formula, symmetry, system, functional, heat of solution of Co on Ta's site [eV], heat of solution of Co on Ta's site at saturation [eV], change of volume by one atom of Co on Ta's site [Å³]
Ta2ZrN, "P4/nmm, #129", Co at infinite dilution, r²SCAN, 0.45, 0.99, -6.8